First-principles data

With PBE, we obtain for a sheet of NiIBr (+1% biaxial strain in its plane) (remark: doubtful) an ionization potential (IP) of 5.11 eV.